Crystal; Space group; Functional; Calculated abs(E_g,opt − 3.9 eV) [eV]
Ba3Se2Cl2; R-3m; derived from G0W0 with the Bethe-Salpeter equation (from r2SCAN); 0.11
RbGeH3; Pnma; derived from G0W0 with the Bethe-Salpeter equation (from r2SCAN); 0.02
Ba(NH2)2; C2/m; derived from G0W0 with the Bethe-Salpeter equation (from r2SCAN); 0.18
BaN3Cl; P2_1/m; derived from G0W0 with the Bethe-Salpeter equation (from r2SCAN); 0.66
KRbO; Pnma; derived from G0W0 with the Bethe-Salpeter equation (from r2SCAN); 0.04
Rb4OBr2; I4/mmm; derived from G0W0 with the Bethe-Salpeter equation (from r2SCAN); 2.03
cubic perovskite BaLiH3; -; derived from G0W0 with the Bethe-Salpeter equation (from r2SCAN); 0.17
Ba4S3Cl2; R-3m; derived from G0W0 with the Bethe-Salpeter equation (from r2SCAN); 0.03
SnCaK2O4; P2/m; derived from G0W0 with the Bethe-Salpeter equation (from r2SCAN); 0.02